Computed values

1. Sc5RhGa4 (space group P4/mmm), (101) surface, 12.9 Å film: DFT (r2SCAN) (remark: doubtful) DOS near EF (about ±0.2 eV) 0.512 states/eV per atom
2. V2MoSi (space group P42/mmc), neutral Mo vacancy, 32-atom cell, from the pure elements: DFT (LDA) (remark: doubtful: it includes the strain energy of another functional's geometry) defect formation energy 2.97 eV
3. Mg₂ScBiO₆ (space group No. 146), scandium-site tin, 1 of 7 replaced: DFT (LDA) (remark: doubtful: it includes the strain energy of another functional's geometry) substitution energy 4.48 eV
4. Cd₅ZnTe₆ (101̄0) (space group No. 157), 6.8 Å thin film: DFT (r2SCAN) valence band maximum below the vacuum level 5.66 eV
5. Ta3MnRu2, (110) film, about 9 Å thick, with Fe for the outermost Mn: DFT (r2SCAN) (remark: doubtful) DOS near EF (about ±0.2 eV) 0.724 states/eV per atom
6. TiVWMn (space group F-43m), (110) surface, 10.6 Å film: BLYP DOS near EF (about ±0.2 eV) 1.210 states/eV per atom
7. PtAg₃ (space group No. 221), platinum-site copper, 1 of 8 replaced: rSCAN (remark: doubtful: it includes the strain energy of another functional's geometry) substitution energy 0.29 eV
8. AsP₃ (space group No. 160), neutral arsenic vacancy, 64-site supercell, μ_As at the As-rich limit: r²SCAN+D3(BJ) (remark: doubtful: it includes the strain energy of another functional's geometry) defect formation energy 2.16 eV
9. Ta₇Nb₉ (space group No. 221), neutral niobium vacancy (next to 8 Nb), 32-site supercell, μ_Nb at the Nb-rich limit: r²SCAN+SOC (remark: doubtful: it includes the strain energy of another functional's geometry) defect formation energy 2.51 eV
10. YCo2P2 (space group P-3m1), Bi substituting for P, 1 in 12: DFT (LDA) (remark: doubtful: it includes the strain energy of another functional's geometry) substitution energy 3.36 eV
11. Sc₂In₂Ga₃N₇ (space group No. 8): DFT (PBEsol) average electron effective mass 0.18 m0
12. MnFeAl (110) (space group No. 107), 9.4 Å thin film: PBEsol+DMFT calculated VBM–CBM gap 0.00 eV